bare Ni(111), C atom (in C2H5S; bonded to 2 H, C and S) of reacted EtSH (split into C2H5S (on Ni) and H (on Ni)), coverage 1.20 per nm² by r2SCAN on r2SCAN+rVV10 geometries (remark: other products may be lower) -> ground-state QTAIM charge of C -0.07 e, C Bader charge (core-hole state, incl. hole charge) -1.05 e, adsorbate Bader electron gain in the core-hole state (overstates charge transfer) 0.69
α-cristobalite SiO2 (101) with silanol number α_OH = 4.9 nm⁻² (single silanols), C atom (in a molecule with no bond to the surface; bonded to 3 H and C; one of 3 alike) of intact adsorbed Sb(OEt)3, coverage 0.61 per nm² by r2SCAN on r2SCAN+rVV10 geometries (remark: less sure, as electrons probably drifted into a level that the hole pulls down) -> C Bader charge (core-hole state, incl. hole charge) -1.08 e, adsorbate Bader electron gain in the core-hole state (overstates charge transfer) 0.05
F-terminated Si(100)-(2×1) (one F per dimer atom), C atom (in C2H8NSi; bonded to 3 H and N; one of 2 alike) of reacted SiH3(NMe2) (split into C2H8FNSi (with F from the slab, with no bond to the surface) and H (on Si)), coverage 0.85 per nm² by r2SCAN on r2SCAN+rVV10 geometries (remark: other products may be lower) -> ground-state QTAIM charge of C 0.33 e, C Bader charge (core-hole state, incl. hole charge) -0.73 e, adsorbate Bader electron gain in the core-hole state (overstates charge transfer) 0.06
non-crystalline Al2O3 carrying 7.2 fluorine atoms per nm² of surface, C atom (bonded to 3 H and C) of intact adsorbed Pt(MeCp)Me3, coverage 0.90 per nm² by r2SCAN on r2SCAN+rVV10 geometries (remark: one small patch, and a learned potential made the glass; the surface is metastable, as it has a lower form) -> ground-state QTAIM charge of C 0.03 e, C Bader charge (core-hole state, incl. hole charge) -1.12 e, adsorbate Bader electron gain in the core-hole state (overstates charge transfer) 0.06
hydroxylated h-La2O3(0001) with 10.0 OH nm⁻², C atom (in C4H12N2Ti; bonded to 3 H and N; one of 4 alike) of the adsorbed product of the step O-H* + O-Ti(NMe2)3* → (O)2Ti(NMe2)2* + HNMe2 (earlier: Ti(NMe2)4 binds at O-H and loses NMe2 as HNMe2), coverage 0.83 per nm² by r2SCAN on r2SCAN+rVV10 geometries (remark: one of several forms of this termination; the surface is metastable, as it has a lower form; the product may have lower forms; a little less sure, as it converged slowly) -> C Bader charge (core-hole state, incl. hole charge) -0.74 e, adsorbate Bader electron gain in the core-hole state (overstates charge transfer) 0.15
4H-SiC (space group P6_3mc), P_Si–S_C pair, 4H polytype, charge +1, on the Si site with 4 C at 1.88 to 1.89 Å and the C site with 4 Si at 1.88 to 1.90 Å, atom: C with 1 P at 1.81 Å and 3 Si at 1.89 to 1.91 Å, 1.8 Å from the defect by r2SCAN -> C Bader charge q (ground state) -2.49 e, change in C Bader charge relative to the perfect crystal 0.24 e
pristine monoclinic ZrO2(-111), C atom (bonded to 4 F) of intact adsorbed CF4, coverage 0.75 per nm² by r2SCAN on r2SCAN+rVV10 geometries (remark: less sure, as electrons probably drifted into a level that the hole pulls down) -> C Bader charge (core-hole state, incl. hole charge) 1.54 e, adsorbate Bader electron gain in the core-hole state (overstates charge transfer) 0.11
adsorbate-free Pt(111), C atom (in C9H15Pt; bonded to 3 C and Pt) of the adsorbed product of the step Pt(MeCp)Me3 → C9H15Pt* + H* (Pt(MeCp)Me3 dissociates at a C-H bond of the ring's methyl), coverage 0.94 per nm² by r2SCAN on r2SCAN+rVV10 geometries (remark: the program warned about the relaxation's electronic state; the product may have lower forms) -> ground-state QTAIM charge of C -0.11 e, C Bader charge (core-hole state, incl. hole charge) -1.18 e, adsorbate Bader electron gain in the core-hole state (overstates charge transfer) 0.79
adsorbate-free Ta(110), C atom (in C5H12AlO; bonded to 3 H and C) of reacted AlMe2(OiPr) (split into C5H12AlO (on Ta) and H (on Ta)), coverage 0.81 per nm² by r2SCAN on r2SCAN+rVV10 geometries (remark: other products may be lower) -> ground-state QTAIM charge of C 0.00 e, C Bader charge (core-hole state, incl. hole charge) -1.13 e, adsorbate Bader electron gain in the core-hole state (overstates charge transfer) 0.54
bare Ru(0001), C atom (bonded to O and 3 C) of intact adsorbed tBuOH, coverage 0.99 per nm² by r2SCAN on r2SCAN+rVV10 geometries -> ground-state QTAIM charge of C 0.45 e, C Bader charge (core-hole state, incl. hole charge) -0.62 e, adsorbate Bader electron gain in the core-hole state (overstates charge transfer) 0.41
β-Si3N4(0001) surface with 6.0 NH2 and 6.0 NH groups per nm², C atom (in a molecule with no bond to the surface; bonded to 3 H and C) of intact adsorbed BuOH, coverage 0.67 per nm² by r2SCAN on r2SCAN+rVV10 geometries -> ground-state QTAIM charge of C 0.03 e, C Bader charge (core-hole state, incl. hole charge) -1.12 e, adsorbate Bader electron gain in the core-hole state (overstates charge transfer) 0.06
adsorbate-free W(110), C atom (bonded to 3 H and N; one of 4 alike) of intact adsorbed Hf(NEtMe)4, coverage 0.67 per nm² by r2SCAN on r2SCAN+rVV10 geometries -> ground-state QTAIM charge of C 0.28 e, C Bader charge (core-hole state, incl. hole charge) -0.81 e, adsorbate Bader electron gain in the core-hole state (overstates charge transfer) 0.55, highest minus lowest initial-state C 1s core-level shift (CLS) among like atoms 0.20 eV
an extra C atom in amorphous Ti47N33O20, in one cell, at the most stable site, with nearby atoms Ti 2.04, Ti 2.08, Ti 2.11, Ti 2.13, Ti 2.18, Ti 2.29 Å away by r2SCAN (remark: a most stable site has a host atom moved to another place, and a lower one may have been missed; a learned potential made the glass) -> q_Bader(C) -1.86 e, approximate partial molar volume of carbon (per atom) -7.7 Å3, cell magnetic moment with C minus without C 0.02 μ_B, max. host atom displacement (O moves most) 4.26 Å
bare Ge(100) in the p(2×2) buckled-dimer reconstruction, C atom (bonded to H, C and 2 Co) of intact adsorbed dicobalt hexacarbonyl tert-butylacetylene, coverage 0.78 per nm² by r2SCAN on r2SCAN+rVV10 geometries (remark: partly dissociated, with a bond stretched by over 18%) -> ground-state QTAIM charge of C -0.35 e
fluorinated monoclinic HfO2(-111), with 18.3 F per nm², C atom (bonded to O and 2 C) of intact adsorbed acetone, coverage 0.76 per nm² by r2SCAN on r2SCAN+rVV10 geometries (remark: the surface is metastable, as it has a lower form; a bond of the surface opens; less sure, as electrons probably drifted into a level that the hole pulls down) -> C Bader charge (core-hole state, incl. hole charge) -0.06 e, adsorbate Bader electron gain in the core-hole state (overstates charge transfer) 0.21
bare Cu2O(111) surface, C atom (bonded to 3 H and C; one of 2 alike) of intact adsorbed iPrOH, coverage 0.81 per nm² by r2SCAN on r2SCAN+rVV10 geometries (remark: another termination may be more stable; the surface is metastable, as it has a lower form; includes a rearrangement of the slab) -> ground-state QTAIM charge of C 0.05 e, C Bader charge (core-hole state, incl. hole charge) -1.13 e, adsorbate Bader electron gain in the core-hole state (overstates charge transfer) 0.14, highest minus lowest initial-state C 1s core-level shift (CLS) among like atoms 0.09 eV
bare Cu(111), C atom (bonded to H and C, and to 3 Cu of the surface; one of 2 alike) of intact adsorbed C2H2, coverage 1.14 per nm² by r2SCAN on r2SCAN+rVV10 geometries -> ground-state QTAIM charge of C -0.37 e, C Bader charge (core-hole state, incl. hole charge) -1.28 e, adsorbate Bader electron gain in the core-hole state (overstates charge transfer) 0.97
bare GaAs(110) surface, C atom (bonded to 3 H and N; C-N 1.45 Å; one of 6 alike) of intact adsorbed Sn(NMe2)4, coverage 0.74 per nm² by r2SCAN on r2SCAN+rVV10 geometries (remark: partly dissociated, with a bond stretched by over 18%) -> ground-state QTAIM charge of C 0.38 e, C Bader charge (core-hole state, incl. hole charge) -0.76 e, adsorbate Bader electron gain in the core-hole state (overstates charge transfer) 0.29, highest minus lowest initial-state C 1s core-level shift (CLS) among like atoms 0.49 eV
pristine (010) facet of β-phase Ga2O3, C atom (in CH3; bonded to 3 H, and to Ga of the surface) of reacted AlMe2Cl (split into CH3AlCl (on Ga and O) and CH3 (on Ga)), coverage 0.73 per nm² by r2SCAN on r2SCAN+rVV10 geometries (remark: the surface is metastable, as it has a lower form; other products may be lower) -> ground-state QTAIM charge of C -0.43 e, C Bader charge (core-hole state, incl. hole charge) -1.25 e, adsorbate Bader electron gain in the core-hole state (overstates charge transfer) 0.40
bare cubic TaN(100), distorted, C atom (bonded to 3 H and Si; one of 3 alike) of intact adsorbed SiHMe3, coverage 0.65 per nm² by r2SCAN on r2SCAN+rVV10 geometries (remark: the thin slab distorts; the surface is metastable, as it has a lower form; at best metastable, as a reacted form is lower; the hole is probably overscreened in this small cell) -> C Bader charge (core-hole state, incl. hole charge) -1.47 e, adsorbate Bader electron gain in the core-hole state (overstates charge transfer) 0.41
hydroxylated wurtzite ZnO(0001) (5.6 bridging OH/nm²), C atom (in C4H10AlO; bonded to 3 H and C; one of 2 alike) of the adsorbed product of the step O-H* + AlMe2(OiPr) → O-AlMe(OiPr)* + CH4, coverage 0.92 per nm² by r2SCAN on r2SCAN+rVV10 geometries (remark: the slab has an unscreened polarization field; the product may have lower forms) -> ground-state QTAIM charge of C -0.01 e, C Bader charge (core-hole state, incl. hole charge) -1.10 e, adsorbate Bader electron gain in the core-hole state (overstates charge transfer) 0.12, highest minus lowest initial-state C 1s core-level shift (CLS) among like atoms 0.15 eV
adsorbate-free Co(0001), C atom (bonded to 2 O and C, and to Co of the surface) of intact adsorbed CF3COOH, coverage 1.19 per nm² by r2SCAN on r2SCAN+rVV10 geometries -> ground-state QTAIM charge of C 0.94 e, C Bader charge (core-hole state, incl. hole charge) 0.03 e, adsorbate Bader electron gain in the core-hole state (overstates charge transfer) 0.77
hydroxylated (001) face of anatase-phase TiO2 bearing 4.7 terminal OH groups per square nanometer, C atom (in C8H20N2Ti; bonded to 2 H, N and C; one of 4 alike) of the adsorbed product of the step O-H* + O-Ti(NEt2)3* → (O)2Ti(NEt2)2* + HNEt2 (earlier: Ti(NEt2)4 binds at O-H and loses NEt2 as HNEt2), coverage 0.78 per nm² by r2SCAN on r2SCAN+rVV10 geometries (remark: the real surface's full reconstruction is left out; the product may have lower forms) -> ground-state QTAIM charge of C 0.33 e, C Bader charge (core-hole state, incl. hole charge) -0.72 e, adsorbate Bader electron gain in the core-hole state (overstates charge transfer) 0.19, highest minus lowest initial-state C 1s core-level shift (CLS) among like atoms 0.26 eV
MoN (space group Pnma), point defect C_i, another low site, C takes a site of N and pushes that atom out, C next to 1 N, host N displaced off the lattice sites, 0.52 Å from the nearest ideal N site by r2SCAN -> C Bader charge -0.22 e, QTAIM atomic basin volume of C 7.0 Å3
bare GaN(10-10), C atom (bonded to H and 2 C, and to Ga of the surface; one of 2 alike) of intact adsorbed MgCp2, coverage 1.01 per nm² by r2SCAN on r2SCAN+rVV10 geometries (remark: partly dissociated, with a bond stretched by over 18%) -> ground-state QTAIM charge of C -0.41 e, C Bader charge (core-hole state, incl. hole charge) -1.33 e, adsorbate Bader electron gain in the core-hole state (overstates charge transfer) 0.29, highest minus lowest initial-state C 1s core-level shift (CLS) among like atoms 0.06 eV
pristine (010) facet of Pnma NiSi (smallest lattice constant b), C atom (in C8H24N4Ta; bonded to 3 H and N; one of 8 alike) of reacted Ta(NMe2)5 (split into C8H24N4Ta (on Ni and Si) and C2H6N (on Ni and Si)), coverage 0.44 per nm² by r2SCAN on r2SCAN+rVV10 geometries (remark: the thin slab distorts; the surface is metastable, as it has a lower form; other products may be lower; a charge-transfer final state, so the main line may lie higher) -> C Bader charge (core-hole state, incl. hole charge) -0.76 e, adsorbate Bader electron gain in the core-hole state (overstates charge transfer) 0.72
V2N (space group P-31m), diffusion of interstitial C, on the way C takes a site of N and pushes that atom out, at the highest saddle for diffusion along [001], C next to 6 V, host N displaced off the lattice sites by r2SCAN -> C Bader charge -1.79 e, QTAIM atomic basin volume of C 10.2 Å3